Calculated properties

1. H-terminated Si(100)-(2×1), one H per dimer atom, etch step (*Si)2(*SiH)SiH + H2O(g) → (*Si)(*SiH)SiH(OH) + *SiH (H2O breaking the Si-Si back bond), cell area 1.18 nm²: transition-state theory on ωB97M-V//r2SCAN+rVV10 with a CCSD(T) cluster correction (remark: r2SCAN+rVV10 missed its lab check on barriers) log10(rate/s⁻¹) per free site, from the gas at 1 Torr and 25 °C -23.7, log10(rate/s⁻¹) per free site, from the gas at 1 Torr and 250 °C -12.5, log10(rate/s⁻¹) per free site, from the gas at 1 Torr and 600 °C -6.5, common logarithm of the elementary-step rate constant in s⁻¹ at 25 °C, referenced to the adsorbed state -18.1, common logarithm of the elementary-step rate constant in s⁻¹ at 250 °C, referenced to the adsorbed state -5.6